crystal & space group & theory & remark & result \\
\hline
Ti3Pt3GeSi2 & Imm2 & r²SCAN & - & formation energy -1.04 eV per atom \\
AgPbAsO$_{4}$ & P$\bar{1}$, #2 & GGA-PBEsol & doubtful & mean electron effective mass 0.80 electron masses \\